Calculations on Al1 Bi2 Fe1 O6 (R3, no. 146) (+2% biaxial strain in the (0001) plane) with DFT-PBEsol (remark: not the ground state; doubtful: two programs disagree under PBEsol) yield an energy relative to the unstrained cell of 9.324 meV/atom.

With DFT-r2SCAN, we obtain for TiWO5 (Pmn21) (+2.4% biaxial strain in the (001) plane) an energy relative to the unstrained cell of 11.20 meV/atom and a mean in-plane stress, positive in tension of 5.594 GPa.

Calculations on a nanosheet of Mg1 O3 Sn2 (+4% uniaxial strain along a shortest lattice vector) with DFT-r2SCAN yield an energy relative to the unstrained cell of 15.23 meV/atom and a uniaxial stress, positive in tension of 3.382 N/m.

With SevenNet-0 (machine-learned potential), we obtain for Ge2 Si4 W3 (C2/m, no. 12) (+4.5% shear strain between [001] and [010]) an energy relative to the unstrained cell of 4.317 meV/atom and a shear stress of 2.188 GPa.